First-principles data

When W2Te3Se (P3m1) is calculated with HSE06, the calculated band gap is 1.14 eV.